Calculated properties

formula  space group  theory  result
AuMgN  F$\bar{4}$3m  DFT-PBEsol  N(E) within ~0.2 eV of E$_{F}$ 0.277 states/eV per atom; avg. Fermi velocity v$_{F}$ 3.128 10⁵ m/s
NiSn$_{2}$Zn  P$\bar{3}$m1  DFT-PBEsol  wavenumber of the lowest-lying optical phonon at the Brillouin zone centre (negative if imaginary) 120.0 1/cm